## Mg1 O2 V1 [C2/m, #12], +1% uniaxial deformation along [100]
LC-ωPBE results
calculated energy band gap: 8.6 eV

## H5 K1 Na2 Zn1 [Immm, #71], ε_biax = -1% in the (001) plane
r²SCAN+D3(BJ)-ATM results
volume per atom: 12 Å³ per atom